Computed values

crystal	symmetry	system	functional	frequency of the lowest Γ-point optical mode (negative values denote imaginary frequencies) [1/cm]
TiSi	Cmmm	ε_biax = -2.4% in the (100) plane	DFT (PBE)	156.8